DFT results

compound; symmetry; method; energy of mixing from HfS2 and HfSe2 in the P-3m1 structure [meV/atom]
monoclinic HfSeS; C2/m; PET-MAD-S 1.6+D3(BJ) (machine-learned potential); 2.415